{"formula": "S3 Se1 Sn4", "sg": "Pmmm, No. 47", "xc": "PET-OMat-S (machine-learned potential)", "maximum phonon frequency at Γ (simulation cell) [cm-1]": 201.1}